Relaxed structures from a DFT study of these cases:
- atomic Cl on the Si-terminated IrSi(011) surface; axes b < a < c, 1.3 Cl atoms/nm²
- subsurface interstitial Cl under the Si-terminated IrSi(011) surface; axes b < a < c, 1.3 Cl atoms/nm²
- inward diffusion of Cl at the Si-terminated IrSi(011) surface; axes b < a < c, 1.3 Cl atoms/nm²
- outward diffusion of Cl at the Si-terminated IrSi(011) surface; axes b < a < c, 1.3 Cl atoms/nm²
- the transition state for diffusion of Cl into the Si-terminated IrSi(011) surface; axes b < a < c, 1.3 Cl atoms/nm²

They can include metastable forms, forms that only their symmetry keeps from distorting, and reference structures, such as a clean host or a free molecule. Many lattices were held, and may come from another functional. Learned potentials proposed many of the starting structures, and made any amorphous part.

A slab (1 Cl, 32 Ir and 32 Si atoms), relaxed in rev-vdW-DF2 with the first 20 atoms held:
65
Lattice="9.0045 0 0 -2.1388 8.7468 0 0 0 24.1" pbc="T T F"
Si 1.628 0.965 5.5
Si 7.384 2.563 5.5
Si 5.061 5.339 5.5
Si 1.812 6.936 5.5
Ir 3.87 0.513 6.288
Ir 8.356 0.492 6.288
Ir 2.784 4.865 6.288
Ir 7.303 4.887 6.288
Ir 0.675 2.987 6.55
Ir 5.194 3.008 6.55
Ir -0.377 7.381 6.55
Ir 4.108 7.36 6.55
Si 6.166 0.937 7.338
Si 2.918 2.535 7.338
Si 0.594 5.311 7.338
Si 6.351 6.908 7.338
Si 2.835 0.018 8.418
Si 8.591 1.615 8.418
Si 6.268 4.391 8.418
Si 3.02 5.989 8.418
Ir 3.999 3.906 9.241
Ir -1.572 8.28 9.248
Ir 2.958 8.307 9.242
Ir -0.473 3.931 9.252
Ir 1.882 2.023 9.463
Ir 6.414 2.069 9.452
Ir 0.845 6.44 9.464
Ir 5.315 6.403 9.463
Si 4.148 1.595 10.213
Si 1.797 4.342 10.229
Si -1.429 5.967 10.223
Si 5.229 8.729 10.237
Si 0.721 0.719 11.344
Si 7.406 3.488 11.343
Si 4.159 5.106 11.333
Si 1.834 7.869 11.336
Ir 0.639 3.04 12.126
Ir 5.125 3.03 12.097
Ir -0.442 7.398 12.12
Ir 4.067 7.426 12.12
Ir 3.012 1.156 12.263
Ir 7.531 1.167 12.311
Ir 1.957 5.546 12.287
Ir 6.44 5.53 12.276
Si 5.248 0.716 13.149
Si 2.928 3.469 13.113
Si -0.317 5.073 13.137
Si 6.364 7.843 13.143
Si -0.346 2.489 14.332
Si 5.455 4.132 14.279
Si 3.066 6.845 14.285
Si -0.1 8.507 14.283
Ir 1.972 2.083 14.904
Ir 0.797 6.334 14.945
Ir 5.392 6.457 14.947
Ir 6.373 1.979 14.979
Ir 4.262 0.138 15.226
Ir 8.821 0.208 15.208
Ir 7.689 4.511 15.182
Ir 3.214 4.586 15.161
Si 4.176 2.507 15.807
Si -1.365 6.859 15.809
Si 4.384 8.448 15.801
Si 0.951 4.083 16
Cl 0.873 3.864 18.072

A slab (1 Cl, 32 Ir and 32 Si atoms), relaxed in rev-vdW-DF2 with the first 20 atoms held:
65
Lattice="9.0045 0 0 -2.1388 8.7468 0 0 0 24.1" pbc="T T F"
Si 1.628 0.965 5.5
Si 7.384 2.563 5.5
Si 5.061 5.339 5.5
Si 1.812 6.936 5.5
Ir 3.87 0.513 6.288
Ir 8.356 0.492 6.288
Ir 2.784 4.865 6.288
Ir 7.303 4.887 6.288
Ir 0.675 2.987 6.55
Ir 5.194 3.008 6.55
Ir -0.377 7.381 6.55
Ir 4.108 7.36 6.55
Si 6.166 0.937 7.338
Si 2.918 2.535 7.338
Si 0.594 5.311 7.338
Si 6.351 6.908 7.338
Si 2.835 0.018 8.418
Si 8.591 1.615 8.418
Si 6.268 4.391 8.418
Si 3.02 5.989 8.418
Ir -0.475 3.934 9.215
Ir -1.567 8.282 9.234
Ir 2.953 8.306 9.219
Ir 4.004 3.923 9.257
Ir 6.418 2.056 9.447
Ir 1.896 2.037 9.45
Ir 0.852 6.432 9.466
Ir 5.317 6.412 9.48
Si 4.149 1.577 10.201
Si -1.417 5.958 10.209
Si 1.805 4.364 10.262
Si 5.229 8.731 10.29
Si 0.775 0.676 11.328
Si 7.454 3.444 11.324
Si 1.946 7.803 11.347
Si 4.2 5.071 11.371
Ir 0.686 3.017 12.064
Ir 5.18 2.971 12.08
Ir -0.34 7.352 12.142
Ir 4.146 7.36 12.248
Ir 3.047 1.135 12.28
Ir 6.504 5.483 12.28
Ir 7.631 1.093 12.42
Ir 2.015 5.503 12.444
Si 5.281 0.662 13.196
Si 2.961 3.377 13.163
Si -0.262 5.059 13.16
Si 6.48 7.762 13.154
Si 5.552 4.064 14.214
Si 0.177 8.424 14.191
Si -0.183 2.435 14.254
Si 3.03 6.793 14.393
Ir 5.48 6.386 14.926
Ir 6.483 1.936 14.974
Ir 8.911 0.228 15.162
Ir 2.091 1.986 15.179
Ir 3.27 4.541 15.178
Ir 7.822 4.455 15.226
Ir 4.431 0.111 15.39
Si 1.038 4.071 15.807
Si 4.557 8.387 15.826
Si 4.376 2.555 15.895
Si -1.46 6.597 16.062
Ir -0.08 8.297 16.512
Cl 1.489 7.979 18.148

A slab (1 Cl, 32 Ir and 32 Si atoms), relaxed in rev-vdW-DF2 with the first 20 atoms held:
65
Lattice="9.0045 0 0 -2.1388 8.7468 0 0 0 24.1" pbc="T T F"
Si 1.628 0.965 5.5
Si 7.384 2.563 5.5
Si 5.061 5.339 5.5
Si 1.812 6.936 5.5
Ir 3.87 0.513 6.288
Ir 8.356 0.492 6.288
Ir 2.784 4.865 6.288
Ir 7.303 4.887 6.288
Ir 0.675 2.987 6.55
Ir 5.194 3.008 6.55
Ir -0.377 7.381 6.55
Ir 4.108 7.36 6.55
Si 6.166 0.937 7.338
Si 2.918 2.535 7.338
Si 0.594 5.311 7.338
Si 6.351 6.908 7.338
Si 2.835 0.018 8.418
Si 8.591 1.615 8.418
Si 6.268 4.391 8.418
Si 3.02 5.989 8.418
Ir 3.976 3.914 9.166
Ir -1.576 8.336 9.193
Ir 2.926 8.26 9.328
Ir 6.373 2.014 9.437
Ir 1.862 2.075 9.433
Ir -0.565 3.935 9.36
Ir 0.842 6.406 9.42
Ir 5.33 6.383 9.457
Si -1.365 6.168 10.189
Si 1.808 4.351 10.349
Si 5.236 8.698 10.329
Si 4.097 1.548 10.38
Si 1.269 0.521 11.262
Si 7.795 2.874 11.381
Si 4.356 4.718 11.36
Si 1.981 7.566 11.409
Ir 6.925 4.992 11.994
Ir 4.208 7.118 12.109
Ir 5.412 2.705 12.292
Ir -0.092 7.035 12.339
Ir 7.686 0.84 12.519
Ir 0.922 2.574 12.475
Ir 3.331 0.797 12.603
Ir 2.222 5.114 12.554
Si 3.249 3.118 13.339
Si -0.087 4.688 13.328
Si 5.557 0.404 13.409
Si 5.811 6.228 13.526
Cl 7.017 8.056 13.492
Si 3.417 6.474 14.491
Si 5.855 3.645 14.55
Si -0.003 2.041 14.666
Si 0.359 8.139 14.663
Ir 1.138 5.954 15.167
Ir 2.335 1.683 15.267
Ir 6.79 1.563 15.37
Ir 3.586 4.202 15.421
Ir -0.957 4.128 15.49
Ir 2.559 8.493 15.5
Ir 5.715 5.929 15.724
Ir -1.97 8.519 15.845
Si 1.331 3.7 16.028
Si 4.555 2.113 16.076
Si -0.943 6.459 16.204
Si 4.755 8.041 16.243

A slab (1 Cl, 32 Ir and 32 Si atoms), relaxed in rev-vdW-DF2 with the first 20 atoms held:
65
Lattice="9.0045 0 0 -2.1388 8.7468 0 0 0 24.1" pbc="T T F"
Si 1.628 0.965 5.5
Si 7.384 2.563 5.5
Si 5.061 5.339 5.5
Si 1.812 6.936 5.5
Ir 3.87 0.513 6.288
Ir 8.356 0.492 6.288
Ir 2.784 4.865 6.288
Ir 7.303 4.887 6.288
Ir 0.675 2.987 6.55
Ir 5.194 3.008 6.55
Ir -0.377 7.381 6.55
Ir 4.108 7.36 6.55
Si 6.166 0.937 7.338
Si 2.918 2.535 7.338
Si 0.594 5.311 7.338
Si 6.351 6.908 7.338
Si 2.835 0.018 8.418
Si 8.591 1.615 8.418
Si 6.268 4.391 8.418
Si 3.02 5.989 8.418
Ir -0.486 3.925 9.248
Ir 4.004 3.903 9.24
Ir -1.574 8.274 9.18
Ir 2.912 8.296 9.276
Ir 1.878 2.032 9.389
Ir 5.315 6.387 9.421
Ir 6.383 2.044 9.486
Ir 0.806 6.438 9.468
Si 1.849 4.393 10.22
Si 5.236 8.675 10.162
Si 4.078 1.589 10.346
Si -1.453 5.999 10.332
Si 0.931 0.56 11.31
Si 7.447 3.445 11.316
Si 4.294 4.97 11.382
Si 1.893 7.773 11.397
Ir 0.765 2.947 11.837
Ir 4.164 7.31 12.059
Ir 7.619 1.034 12.203
Ir 5.274 2.929 12.262
Ir 2.087 5.389 12.387
Ir -0.307 7.354 12.373
Ir 6.619 5.416 12.462
Ir 3.132 1.088 12.576
Si 5.435 0.6 13.172
Si -0.171 5.041 13.245
Si 3.042 3.37 13.28
Si 6.427 7.781 13.343
Cl -0.253 2.273 13.891
Si 3.321 6.708 14.267
Si 5.732 3.799 14.503
Si 0.025 8.481 14.524
Ir 1.006 6.278 14.99
Ir 5.595 6.262 15.119
Ir 4.52 0.078 15.241
Ir 3.475 4.435 15.328
Ir 7.931 4.364 15.453
Ir 2.107 1.934 15.601
Ir -2.088 8.714 15.702
Si 4.546 8.248 15.945
Ir 6.576 1.901 15.986
Si 1.241 4.143 15.991
Si -1.15 6.626 15.992
Si 4.336 2.372 16.166
Si -0.144 2.238 16.665

A slab (1 Cl, 32 Ir and 32 Si atoms), relaxed in rev-vdW-DF2 with the first 20 atoms held:
65
Lattice="9.0045 0 0 -2.1388 8.7468 0 0 0 24.1" pbc="T T F"
Si 1.628 0.965 5.5
Si 7.384 2.563 5.5
Si 5.061 5.339 5.5
Si 1.812 6.936 5.5
Ir 3.87 0.513 6.288
Ir 8.356 0.492 6.288
Ir 2.784 4.865 6.288
Ir 7.303 4.887 6.288
Ir 0.675 2.987 6.55
Ir 5.194 3.008 6.55
Ir -0.377 7.381 6.55
Ir 4.108 7.36 6.55
Si 6.166 0.937 7.338
Si 2.918 2.535 7.338
Si 0.594 5.311 7.338
Si 6.351 6.908 7.338
Si 2.835 0.018 8.418
Si 8.591 1.615 8.418
Si 6.268 4.391 8.418
Si 3.02 5.989 8.418
Ir -0.503 3.963 9.148
Ir -1.56 8.316 9.208
Ir 2.938 8.289 9.249
Ir 6.35 2.059 9.293
Ir 4.011 3.911 9.253
Ir 1.844 2.071 9.44
Ir 0.837 6.429 9.474
Ir 5.339 6.398 9.466
Si 4.046 1.547 10.27
Si 1.865 4.367 10.31
Si -1.459 6.116 10.38
Si 5.283 8.697 10.35
Si 1.026 0.546 11.374
Si -0.826 3.924 11.425
Si 2.109 7.741 11.396
Si 4.388 4.896 11.458
Cl 6.569 2.475 11.572
Ir 4.256 7.195 12.246
Ir -0.097 7.333 12.264
Ir 0.889 2.74 12.359
Ir 3.469 1.051 12.53
Ir 2.115 5.358 12.454
Ir 7.916 0.76 12.635
Ir 6.819 5.44 12.644
Ir 5.172 3.294 13.115
Si 2.894 3.308 13.418
Si 5.59 0.488 13.463
Si 6.798 7.65 13.493
Si 0.017 5.082 13.599
Si 3.603 6.633 14.484
Si 0.349 8.241 14.483
Si 0.078 2.272 14.57
Si 6.076 4.008 15.116
Ir 2.392 1.83 15.281
Ir 6.852 1.758 15.288
Ir 3.713 4.361 15.367
Ir 1.364 6.16 15.381
Ir 5.888 6.302 15.42
Ir 0.273 0.018 15.539
Ir 2.577 8.637 15.541
Ir -0.714 4.346 15.714
Si 4.612 2.215 16.052
Si 4.833 8.26 16.135
Si 1.522 3.839 16.196
Si -0.817 6.735 16.185

A slab (1 Cl, 32 Ir and 32 Si atoms), relaxed in rev-vdW-DF2 with the first 20 atoms held:
65
Lattice="9.0045 0 0 -2.1388 8.7468 0 0 0 24.1" pbc="T T F"
Si 1.628 0.965 5.5
Si 7.384 2.563 5.5
Si 5.061 5.339 5.5
Si 1.812 6.936 5.5
Ir 3.87 0.513 6.288
Ir 8.356 0.492 6.288
Ir 2.784 4.865 6.288
Ir 7.303 4.887 6.288
Ir 0.675 2.987 6.55
Ir 5.194 3.008 6.55
Ir -0.377 7.381 6.55
Ir 4.108 7.36 6.55
Si 6.166 0.937 7.338
Si 2.918 2.535 7.338
Si 0.594 5.311 7.338
Si 6.351 6.908 7.338
Si 2.835 0.018 8.418
Si 8.591 1.615 8.418
Si 6.268 4.391 8.418
Si 3.02 5.989 8.418
Ir 2.976 8.368 9.125
Ir 3.993 3.941 9.247
Ir -1.564 8.265 9.234
Ir -0.48 3.939 9.271
Ir 0.802 6.468 9.289
Ir 1.877 2.012 9.46
Ir 6.438 2.074 9.479
Ir 5.266 6.434 9.451
Si 5.333 8.735 10.25
Si 4.103 1.672 10.306
Si 7.487 5.92 10.323
Si 1.801 4.258 10.385
Si 0.903 0.512 11.424
Si 7.691 3.339 11.423
Si 4.436 4.905 11.407
Cl 1.38 6.875 11.488
Si 2.989 8.396 11.456
Ir 5.405 2.905 12.22
Ir 7.585 0.949 12.415
Ir 0.815 2.717 12.385
Ir 3.359 0.955 12.518
Ir 4.471 7.003 12.528
Ir 6.867 5.318 12.551
Ir 2.311 5.081 12.681
Ir -0.47 7.451 12.698
Si 3.257 3.112 13.418
Si -0.032 4.783 13.463
Si 5.495 0.803 13.638
Si 6.455 7.839 13.588
Si 5.761 3.835 14.467
Si -0.064 2.156 14.583
Si 3.317 6.615 14.58
Si 0.143 8.295 14.775
Ir 5.655 6.189 15.233
Ir 2.265 1.829 15.338
Ir 1.064 6.088 15.256
Ir 6.704 1.744 15.445
Ir 3.514 4.33 15.417
Ir 7.953 4.246 15.526
Ir 2.411 8.646 15.573
Ir -2.086 8.722 15.727
Si 1.226 3.817 16.073
Si -1.126 6.565 16.104
Si 4.507 2.305 16.181
Si 4.642 8.154 16.182

A slab (1 Cl, 32 Ir and 32 Si atoms), relaxed in rev-vdW-DF2 with the first 20 atoms held:
65
Lattice="9.0045 0 0 -2.1388 8.7468 0 0 0 24.1" pbc="T T F"
Si 1.628 0.965 5.5
Si 7.384 2.563 5.5
Si 5.061 5.339 5.5
Si 1.812 6.936 5.5
Ir 3.87 0.513 6.288
Ir 8.356 0.492 6.288
Ir 2.784 4.865 6.288
Ir 7.303 4.887 6.288
Ir 0.675 2.987 6.55
Ir 5.194 3.008 6.55
Ir -0.377 7.381 6.55
Ir 4.108 7.36 6.55
Si 6.166 0.937 7.338
Si 2.918 2.535 7.338
Si 0.594 5.311 7.338
Si 6.351 6.908 7.338
Si 2.835 0.018 8.418
Si 8.591 1.615 8.418
Si 6.268 4.391 8.418
Si 3.02 5.989 8.418
Ir 3.979 3.91 9.175
Ir -1.566 8.276 9.22
Ir 2.959 8.296 9.226
Ir -0.516 3.918 9.286
Ir 1.874 2.034 9.431
Ir 5.331 6.379 9.394
Ir 6.377 2.074 9.486
Ir 0.807 6.419 9.464
Si 7.415 0 10.175
Si 1.789 4.329 10.242
Si 4.122 1.625 10.336
Si 7.531 5.947 10.336
Si 0.901 0.634 11.324
Si 4.295 4.875 11.323
Si 1.874 7.796 11.316
Si 7.507 3.399 11.425
Ir 4.087 7.344 11.779
Ir 0.744 2.9 12.181
Ir -0.278 7.31 12.179
Ir 7.646 0.984 12.337
Ir 2.065 5.379 12.302
Ir 3.219 1.055 12.468
Ir 5.303 2.998 12.472
Ir 6.632 5.446 12.537
Si 5.408 0.514 13.24
Si 6.689 7.88 13.249
Si -0.104 4.969 13.298
Si 3.033 3.412 13.398
Cl 4.629 6.472 13.837
Si -0.132 2.112 14.311
Si 0.195 8.07 14.427
Si 5.619 3.879 14.735
Ir 2.183 1.708 15.111
Ir 6.615 1.652 15.065
Ir 7.9 4.239 15.315
Ir 2.401 8.508 15.4
Ir 1.083 6.026 15.455
Ir -2.043 8.571 15.451
Ir 3.462 4.134 15.767
Si 1.092 3.637 15.924
Si 4.413 2.018 16.019
Si -1.089 6.514 16.119
Si 4.718 8.277 16.109
Ir 5.592 6.056 16.257
Si 3.199 6.426 16.392

A slab (1 Cl, 32 Ir and 32 Si atoms), relaxed in rev-vdW-DF2 with the first 20 atoms held:
65
Lattice="9.0045 0 0 -2.1388 8.7468 0 0 0 24.1" pbc="T T F"
Si 1.628 0.965 5.5
Si 7.384 2.563 5.5
Si 5.061 5.339 5.5
Si 1.812 6.936 5.5
Ir 3.87 0.513 6.288
Ir 8.356 0.492 6.288
Ir 2.784 4.865 6.288
Ir 7.303 4.887 6.288
Ir 0.675 2.987 6.55
Ir 5.194 3.008 6.55
Ir -0.377 7.381 6.55
Ir 4.108 7.36 6.55
Si 6.166 0.937 7.338
Si 2.918 2.535 7.338
Si 0.594 5.311 7.338
Si 6.351 6.908 7.338
Si 2.835 0.018 8.418
Si 8.591 1.615 8.418
Si 6.268 4.391 8.418
Si 3.02 5.989 8.418
Ir 3.99 3.906 9.12
Ir -0.502 3.943 9.231
Ir 2.941 8.317 9.197
Ir -1.567 8.284 9.258
Ir 1.882 2.082 9.436
Ir 6.386 2.046 9.457
Ir 5.334 6.379 9.487
Ir 0.837 6.454 9.48
Si 1.81 4.363 10.296
Si -1.404 5.981 10.298
Si 4.128 1.596 10.381
Si 5.22 8.704 10.365
Si 0.984 0.83 11.247
Si 7.663 3.144 11.313
Si 4.442 4.645 11.314
Si 1.999 7.724 11.295
Ir 4.175 7.181 12.216
Ir 6.514 5.34 12.291
Ir -0.802 7.601 12.317
Ir 5.536 2.656 12.388
Ir 2.469 5.062 12.424
Ir 3.257 0.861 12.545
Ir 0.781 2.858 12.461
Ir 7.928 0.737 12.565
Si 5.536 0.395 13.314
Si 3.273 3.123 13.363
Cl 0.62 6.051 13.409
Si -0.734 4.374 13.451
Si 6.228 7.37 13.621
Si 3.429 6.575 14.522
Si -0.092 2.162 14.649
Si 5.736 3.909 14.569
Si 0.023 8.335 14.618
Ir 6.603 1.688 15.17
Ir 2.225 1.87 15.239
Ir 3.497 4.346 15.395
Ir 2.333 8.595 15.361
Ir 5.637 6.148 15.544
Ir 6.856 8.674 15.563
Ir 7.926 4.223 15.685
Ir 1.072 6.149 15.768
Si 4.466 2.214 16.036
Si 1.237 3.825 16.139
Si 4.545 8.202 16.154
Si -1.127 6.638 16.322

A slab (1 Cl, 32 Ir and 32 Si atoms), relaxed in rev-vdW-DF2 with the first 20 atoms held:
65
Lattice="9.0045 0 0 -2.1388 8.7468 0 0 0 24.1" pbc="T T F"
Si 1.628 0.965 5.5
Si 7.384 2.563 5.5
Si 5.061 5.339 5.5
Si 1.812 6.936 5.5
Ir 3.87 0.513 6.288
Ir 8.356 0.492 6.288
Ir 2.784 4.865 6.288
Ir 7.303 4.887 6.288
Ir 0.675 2.987 6.55
Ir 5.194 3.008 6.55
Ir -0.377 7.381 6.55
Ir 4.108 7.36 6.55
Si 6.166 0.937 7.338
Si 2.918 2.535 7.338
Si 0.594 5.311 7.338
Si 6.351 6.908 7.338
Si 2.835 0.018 8.418
Si 8.591 1.615 8.418
Si 6.268 4.391 8.418
Si 3.02 5.989 8.418
Ir -0.481 3.928 9.244
Ir -1.57 8.287 9.211
Ir 2.945 8.308 9.211
Ir 3.999 3.911 9.265
Ir 1.879 2.053 9.44
Ir 0.855 6.431 9.428
Ir 6.405 2.054 9.462
Ir 5.335 6.388 9.507
Si -1.389 5.974 10.192
Si 5.218 8.707 10.216
Si 4.113 1.564 10.271
Si 1.796 4.367 10.285
Si 0.828 0.707 11.293
Si 1.953 7.796 11.342
Si 7.434 3.489 11.352
Si 4.196 5.033 11.387
Ir 5.173 2.955 12.03
Ir -0.349 7.367 12.019
Ir 0.633 2.966 12.158
Ir 4.12 7.314 12.23
Ir 7.523 1.129 12.291
Ir 6.487 5.589 12.279
Ir 3.138 1.048 12.388
Ir 2.026 5.417 12.439
Si 6.483 7.919 13.04
Si 5.335 0.58 13.289
Si 2.829 3.29 13.261
Si -0.266 5.018 13.285
Si -0.205 2.12 14.302
Si 0.048 8.112 14.272
Cl 5.412 3.52 14.384
Si 3.287 6.655 14.366
Si 6.406 6.024 14.673
Ir 2.004 1.68 15.018
Ir 6.699 1.726 15.174
Ir 1.099 6.104 15.159
Ir 6.766 8.394 15.355
Ir 2.252 8.723 15.39
Ir 3.28 4.183 15.48
Ir 7.94 4.281 15.457
Si 1.102 3.714 15.997
Ir 4.727 6.255 16.148
Si 4.46 8.496 16.299
Si 3.925 2.071 16.413
Si -0.829 6.71 16.358

A slab (1 Cl, 32 Ir and 32 Si atoms), relaxed in rev-vdW-DF2 with the first 20 atoms held:
65
Lattice="9.0045 0 0 -2.1388 8.7468 0 0 0 24.1" pbc="T T F"
Si 1.628 0.965 5.5
Si 7.384 2.563 5.5
Si 5.061 5.339 5.5
Si 1.812 6.936 5.5
Ir 3.87 0.513 6.288
Ir 8.356 0.492 6.288
Ir 2.784 4.865 6.288
Ir 7.303 4.887 6.288
Ir 0.675 2.987 6.55
Ir 5.194 3.008 6.55
Ir -0.377 7.381 6.55
Ir 4.108 7.36 6.55
Si 6.166 0.937 7.338
Si 2.918 2.535 7.338
Si 0.594 5.311 7.338
Si 6.351 6.908 7.338
Si 2.835 0.018 8.418
Si 8.591 1.615 8.418
Si 6.268 4.391 8.418
Si 3.02 5.989 8.418
Ir -0.481 3.934 9.246
Ir -1.57 8.274 9.24
Ir 2.952 8.307 9.24
Ir 4.004 3.9 9.25
Ir 1.881 2.024 9.464
Ir 6.417 2.064 9.463
Ir 0.84 6.436 9.462
Ir 5.311 6.398 9.454
Si 4.145 1.596 10.23
Si 1.8 4.345 10.226
Si -1.439 5.966 10.238
Si 5.233 8.712 10.215
Si 0.732 0.718 11.336
Si 7.414 3.498 11.345
Si 4.171 5.093 11.345
Si 1.83 7.863 11.334
Ir 0.648 3.041 12.121
Ir 5.14 3.025 12.127
Ir -0.446 7.402 12.118
Ir 4.074 7.417 12.1
Ir 3.019 1.151 12.289
Ir 7.534 1.167 12.267
Ir 1.96 5.544 12.282
Ir 6.457 5.523 12.313
Si 5.267 0.7 13.119
Si 2.938 3.469 13.143
Si -0.305 5.072 13.15
Si 6.353 7.845 13.152
Si -0.333 2.437 14.286
Si 5.455 4.102 14.334
Si 3.095 6.823 14.283
Si -0.108 8.5 14.285
Ir 6.399 1.948 14.914
Ir 1.992 2.078 14.956
Ir 0.823 6.334 14.963
Ir 5.406 6.443 14.987
Ir 4.258 0.147 15.169
Ir 8.829 0.187 15.229
Ir 7.709 4.486 15.219
Ir 3.261 4.563 15.19
Si 0.968 4.055 15.815
Si -1.352 6.841 15.805
Si 4.37 8.452 15.808
Si 4.215 2.466 16.007
Cl 4.415 2.596 18.078

A slab (1 Cl, 32 Ir and 32 Si atoms), relaxed in rev-vdW-DF2 with the first 20 atoms held:
65
Lattice="9.0045 0 0 -2.1388 8.7468 0 0 0 24.1" pbc="T T F"
Si 1.628 0.965 5.5
Si 7.384 2.563 5.5
Si 5.061 5.339 5.5
Si 1.812 6.936 5.5
Ir 3.87 0.513 6.288
Ir 8.356 0.492 6.288
Ir 2.784 4.865 6.288
Ir 7.303 4.887 6.288
Ir 0.675 2.987 6.55
Ir 5.194 3.008 6.55
Ir -0.377 7.381 6.55
Ir 4.108 7.36 6.55
Si 6.166 0.937 7.338
Si 2.918 2.535 7.338
Si 0.594 5.311 7.338
Si 6.351 6.908 7.338
Si 2.835 0.018 8.418
Si 8.591 1.615 8.418
Si 6.268 4.391 8.418
Si 3.02 5.989 8.418
Ir -0.49 3.935 9.186
Ir 3.995 3.905 9.23
Ir -1.577 8.298 9.206
Ir 2.935 8.305 9.246
Ir 1.873 2.042 9.436
Ir 6.41 2.046 9.439
Ir 0.865 6.424 9.456
Ir 5.328 6.393 9.519
Si -1.369 5.996 10.191
Si 4.096 1.546 10.314
Si 1.772 4.322 10.281
Si 5.234 8.72 10.274
Si 0.923 0.614 11.332
Si 7.579 3.389 11.331
Si 4.22 4.964 11.34
Si 2.008 7.752 11.383
Ir 5.273 2.89 12.001
Ir -0.261 7.3 12.181
Ir 0.728 2.853 12.277
Ir 6.565 5.49 12.264
Ir 4.196 7.223 12.323
Ir 7.629 1.007 12.403
Ir 2.018 5.346 12.427
Ir 3.243 0.995 12.508
Si 3.036 3.312 13.24
Si 6.641 7.844 13.191
Si 5.445 0.551 13.345
Si -0.285 4.924 13.313
Si 5.218 5.86 14.185
Cl 5.903 3.425 14.329
Si 2.96 6.695 14.331
Si -0.114 2.088 14.425
Si 0.031 8.242 14.431
Ir 2.236 1.878 15.124
Ir 0.901 6.064 15.205
Ir 3.441 4.452 15.344
Ir 6.693 1.54 15.386
Ir 6.84 8.598 15.41
Ir 2.269 8.662 15.41
Ir 7.968 4.106 15.472
Si 1.186 3.795 15.997
Si -1.161 6.583 16.131
Si 4.362 2.276 16.192
Si 4.452 8.149 16.297
Ir 5.578 6.168 16.372

A slab (1 Cl, 32 Ir and 32 Si atoms), relaxed in rev-vdW-DF2 with the first 20 atoms held:
65
Lattice="9.0045 0 0 -2.1388 8.7468 0 0 0 24.1" pbc="T T F"
Si 1.628 0.965 5.5
Si 7.384 2.563 5.5
Si 5.061 5.339 5.5
Si 1.812 6.936 5.5
Ir 3.87 0.513 6.288
Ir 8.356 0.492 6.288
Ir 2.784 4.865 6.288
Ir 7.303 4.887 6.288
Ir 0.675 2.987 6.55
Ir 5.194 3.008 6.55
Ir -0.377 7.381 6.55
Ir 4.108 7.36 6.55
Si 6.166 0.937 7.338
Si 2.918 2.535 7.338
Si 0.594 5.311 7.338
Si 6.351 6.908 7.338
Si 2.835 0.018 8.418
Si 8.591 1.615 8.418
Si 6.268 4.391 8.418
Si 3.02 5.989 8.418
Ir 3.993 3.921 9.247
Ir -0.472 3.952 9.189
Ir -1.563 8.294 9.237
Ir 2.966 8.298 9.22
Ir 6.437 2.069 9.396
Ir 0.841 6.455 9.415
Ir 1.87 2.05 9.511
Ir 5.335 6.414 9.526
Si 4.145 1.542 10.161
Si -1.381 5.98 10.206
Si 5.221 8.73 10.264
Si 1.745 4.374 10.356
Si 7.556 3.475 11.331
Si 1.924 7.732 11.317
Si 0.776 0.693 11.361
Si 4.165 5.163 11.358
Ir 5.085 3.051 11.756
Ir -0.364 7.339 12.111
Ir 7.669 1.048 12.322
Ir 3.072 1.107 12.264
Ir 6.452 5.529 12.288
Ir 0.66 2.985 12.444
Ir 4.113 7.38 12.383
Ir 2.045 5.445 12.491
Si 3.086 3.395 13.172
Si 6.471 7.793 13.276
Si 4.975 0.315 13.368
Si -0.295 5.059 13.381
Cl 6.054 2.254 13.765
Si 0.101 8.322 14.34
Si 5.828 4.794 14.449
Si -0.154 2.288 14.653
Si 3.461 6.752 14.653
Ir 2.262 1.946 15.004
Ir 1.079 6.224 15.22
Ir 3.556 4.433 15.276
Ir 0.045 0.005 15.378
Ir 4.47 0.01 15.583
Ir -1.061 4.357 15.611
Si 1.276 3.942 15.95
Ir 6.692 1.915 16.148
Ir 5.62 6.369 16.115
Si -1.048 6.748 16.113
Si 4.427 2.428 16.171
Si 4.591 8.402 16.35

A slab (1 Cl, 32 Ir and 32 Si atoms), relaxed in rev-vdW-DF2 with the first 20 atoms held:
65
Lattice="9.0045 0 0 -2.1388 8.7468 0 0 0 24.1" pbc="T T F"
Si 1.628 0.965 5.5
Si 7.384 2.563 5.5
Si 5.061 5.339 5.5
Si 1.812 6.936 5.5
Ir 3.87 0.513 6.288
Ir 8.356 0.492 6.288
Ir 2.784 4.865 6.288
Ir 7.303 4.887 6.288
Ir 0.675 2.987 6.55
Ir 5.194 3.008 6.55
Ir -0.377 7.381 6.55
Ir 4.108 7.36 6.55
Si 6.166 0.937 7.338
Si 2.918 2.535 7.338
Si 0.594 5.311 7.338
Si 6.351 6.908 7.338
Si 2.835 0.018 8.418
Si 8.591 1.615 8.418
Si 6.268 4.391 8.418
Si 3.02 5.989 8.418
Ir -0.466 3.934 9.203
Ir -1.569 8.303 9.235
Ir 2.951 8.306 9.232
Ir 3.996 3.915 9.266
Ir 6.406 2.063 9.418
Ir 0.868 6.441 9.427
Ir 1.877 2.052 9.468
Ir 5.334 6.407 9.512
Si -1.354 5.987 10.141
Si 4.105 1.534 10.232
Si 1.775 4.367 10.318
Si 5.212 8.732 10.27
Si 0.812 0.689 11.344
Si 7.464 3.471 11.309
Si 4.165 5.057 11.367
Si 1.964 7.779 11.376
Ir 5.192 2.961 11.865
Ir -0.331 7.359 12.07
Ir 0.588 2.959 12.221
Ir 6.452 5.604 12.162
Ir 4.115 7.284 12.328
Ir 3.128 1.094 12.383
Ir 7.546 1.078 12.385
Ir 2.034 5.389 12.482
Si 6.499 7.859 13.157
Si 5.319 0.538 13.273
Si 2.733 3.29 13.348
Si -0.26 5.05 13.328
Cl 5.34 3.344 14.145
Si 0.029 8.199 14.338
Si -0.174 2.228 14.421
Si 6.256 5.337 14.413
Si 3.348 6.617 14.548
Ir 2.121 1.798 15.141
Ir 1.037 6.182 15.234
Ir 6.642 1.769 15.259
Ir 6.808 8.625 15.355
Ir 2.274 8.72 15.378
Ir 3.376 4.333 15.505
Ir -0.993 4.281 15.561
Si 1.224 3.814 16.106
Ir 5.307 6.286 16.195
Si -1.152 6.676 16.185
Si 4.472 8.403 16.2
Si 4.224 2.172 16.328
